| Compound | Space group | System | Functional | Remark | Work function [eV] |
|---|---|---|---|---|---|
| Pt2Pd2Sn | - | (100) surface slab, about 9 Å thick ({100} on the underlying tetragonal axes), with Ni for the outermost Pd | HSE06 | doubtful | 4.71 |
| Pt2CuIn4 | R-3m | (11-20) surface, 10.7 Å film | LDA | - | 4.41 |
| HfNbTi3C5 | I4mm | (110) surface, 6.6 Å film | HSE06 | - | 3.88 |
| orthorhombic Fe5B2(100) surface | Cmmm | 4.3 Å film | PBEsol | - | 4.45 |
| Ca2MgPt2 | - | (100) surface slab, about 9 Å thick, with Sr for the outermost Ca | HISS | - | 2.88 |
| Ti5Pd | Cmmm | (100) surface, 4.4 Å film | r2SCAN+SOC | - | 4.04 |
| trigonal CuZnTe2(11-20) surface | P3m1 | 8.3 Å film | r2SCAN+rVV10 | - | 5.45 |
| tetragonal TiNbSb(001) surface | P4/nmm | 17.6 Å film | PBEsol | - | 3.94 |
| CoNi4 | I4/m | (101) surface, 8.8 Å film | PBEsol | - | 4.65 |
| TiZrTaSe6 | - | isolated sheet | WC | - | 5.14 |
| ScO | R-3m | (11-20) surface, 9.8 Å film | PBEsol | - | 2.73 |
| Au2Ag12In5 | - | (100) surface slab, about 13 Å thick (on the ordered crystal's own axes), with Sn for the outermost In | r2SCAN | - | 4.40 |